Computed values

Task: estimate the DFT-PBEsol result for the band of the Ge-Si stretch of SiH3 bonded to Ge (mixed with the motion of the slab's own bonds; one mode per cell) at the reacting site after the step SiH3Cl(g) → SiH3* + Cl* (at neighbouring atoms of two dimers in one row (bare Ge and bare Ge)) on otherwise H-covered Si(001)-2×1 (2.4 nm² cell) (remark: not checked against measurements; the product may have lower forms; rough, from few k-points).
Answer: IR intensity per cell summed over both in-plane directions 0.8 km/mol